Computed values

LaCu₂In (#225) by GGA-PBEsol → formation energy from the elements -0.26 eV atom⁻¹
W₂MoSi₆ (#21) by SevenNet-l3i5 (machine-learned potential) → formation energy from the elements -0.36 eV atom⁻¹
HfZrGe₂O₈ (#82) by DFT-LDA → formation energy from the elements -2.97 eV atom⁻¹
Co2NiCu (I4/mmm) by GGA-PBE (remark: doubtful: it includes the strain energy of another functional's geometry) → formation energy from the elements 0.12 eV atom⁻¹
Mg2Hf2ZrTiO10 (Cm) by r²SCAN (remark: doubtful: it includes the strain energy of another functional's geometry) → formation energy from the elements -3.54 eV atom⁻¹
Ba2ReGeO6 (P-3m1) by GGA-PBE (remark: doubtful: it includes the strain energy of another functional's geometry) → formation energy from the elements -1.94 eV atom⁻¹
FeMo₃ (#225) by GGA-PBEsol → formation energy from the elements 0.14 eV atom⁻¹
Ta₂AsP (#7) by r²SCAN+D3(BJ) → formation energy from the elements -0.85 eV atom⁻¹
Sb2STe2 (R3m) by r²SCAN+rVV10 (remark: doubtful: it includes the strain energy of another functional's geometry) → formation energy from the elements -0.15 eV atom⁻¹
Ba₂CaPbTi₄O₁₂ (#139) by GGA-PBEsol → formation energy from the elements -2.97 eV atom⁻¹
1T-hafnium disulphide (#164) by r²SCAN (remark: doubtful: it includes the strain energy of another functional's geometry) → formation energy from the elements -1.82 eV atom⁻¹
YHfZrTi (#8) by AM05 → formation energy from the elements 0.15 eV atom⁻¹
Hg2Al3InSe8 (C2) by PET-OMAD-S (machine-learned potential) → formation energy from the elements -0.61 eV atom⁻¹
Mo₂ReS₅Se, atomically thin sheet by DFT-LDA (remark: doubtful: it includes the strain energy of another functional's geometry) → formation energy from the elements -0.78 eV atom⁻¹
Ta₃NbV₂N₆ (#150) by PET-OMAD-S (machine-learned potential) → formation energy from the elements -1.24 eV atom⁻¹
CsSrBr₂Cl (#6) by PBEsol+SOC (remark: doubtful: it includes the strain energy of another functional's geometry) → formation energy from the elements -2.19 eV atom⁻¹
ZrPtGe (#216) by GGA-PBEsol → formation energy from the elements -1.03 eV atom⁻¹
CsRbSnI₆ (#216) by PET-OMAD-S (machine-learned potential) → formation energy from the elements -1.05 eV atom⁻¹
AgInBi (#44) by AM05 (remark: doubtful: it includes the strain energy of another functional's geometry) → formation energy from the elements 0.09 eV atom⁻¹
Ge2Sb2Se5 (Cm) by GGA-PBEsol (remark: doubtful: it includes the strain energy of another functional's geometry) → formation energy from the elements -0.22 eV atom⁻¹
Al₂CS (#160) by GGA-PBE → formation energy from the elements -0.47 eV atom⁻¹
Ge₂BiSbTe₅ (#8) by r²SCAN → formation energy from the elements -0.07 eV atom⁻¹
KY₂CuS₄ (#63) by GGA-PBEsol → formation energy from the elements -1.73 eV atom⁻¹
AlVC₂ (#186) by MACE-MPA-0 (machine-learned potential) → formation energy from the elements 0.03 eV atom⁻¹
Sr2ScTaO6 (Fm-3m) by GGA-PBEsol → formation energy from the elements -3.29 eV atom⁻¹
iron(III) oxide (#167) by DFT-LDA (remark: doubtful: it includes the strain energy of another functional's geometry) → formation energy from the elements -1.65 eV atom⁻¹; vs experiment: formation enthalpy -824.2 kJ/mol
NbOSe (#186), atomically thin sheet, 1 ML by PBE+D3(BJ) → formation energy from the elements -1.38 eV atom⁻¹
SnBiSbTe4 (R3m) by r²SCAN (remark: doubtful: it includes the strain energy of another functional's geometry) → formation energy from the elements -0.21 eV atom⁻¹
Nb2Mo2SeS5 (Pm) by GGA-PBE → formation energy from the elements -0.89 eV atom⁻¹
Cs₃KLi₂La₂Cl₁₂ (#115) by PET-OMat-S (machine-learned potential) → formation energy from the elements -2.31 eV atom⁻¹
HfTi₃ (#44) by GGA-PBE → formation energy from the elements 0.03 eV atom⁻¹
WSeTe (R3m) by PBE+D3(BJ) → formation energy from the elements -0.29 eV atom⁻¹